DFT results

* Ta-Nb-Ni-Al compound TaNb2Ni2Al7 in Cm, +3% uniaxial strain along [010], other dimensions held: BEEF-vdW electronic DOS in a window of about ±0.4 eV centered on the Fermi energy 0.658 states/eV per atom, energy relative to the unstrained structure 11.14 meV/atom, tension-positive uniaxial stress 7.656 GPa